{"compound": "β-LiAl", "system": "neutral point defect Li_i, 32-atom cell, Al-rich", "method": "PET-OMat-S (machine-learned potential)", "formation energy [eV]": 1.95}
{"compound": "ordered W0.25Mo0.75S1.25Se0.75", "space_group": "Cm", "system": "neutral point defect Se_S (site 4 of 5), 24-atom cell, from the pure elements", "method": "MACE-MPA-0 (machine-learned potential)", "remark": "doubtful: it includes the strain energy of another functional's geometry", "formation energy [eV]": 0.53}
{"compound": "Li2BaTa2O7", "space_group": "I4/mmm", "system": "neutral point defect V_Li, 24-atom cell, from the pure elements", "method": "PBEsol", "formation energy [eV]": 4.96}
{"compound": "CuAu-ordered GaAlAs2", "space_group": "P-4m2", "system": "neutral As-on-Ga antisite, 64-atom cell, from the pure elements", "method": "r2SCAN", "remark": "doubtful: it includes the strain energy of another functional's geometry", "formation energy [eV]": 2.51}